Formula & Space group & Theory & Result \\
\hline
Li$_{2}$MgBr$_{4}$ (lithium magnesium bromide) & I$\bar{4}$2m & r2SCAN & density 2.96 g/cm³; energy above competing phases 38 meV/atom; cohesive energy 3.15 eV/atom \\
magnesium hydroxide chloride & R3m & HSE06 & calculated least direct gap 5.80 eV \\
vacancy-ordered double perovskite rubidium hexabromoplatinate(IV) & - & PBE & density 4.52 g/cm³; energy above competing phases -100 meV/atom; cohesive energy 2.74 eV/atom \\
Cs$_{3}$Cu$_{3}$Sb$_{2}$ (cesium copper antimonide) & R$\bar{3}$m & r2SCAN & energy of formation -0.29 eV per atom \\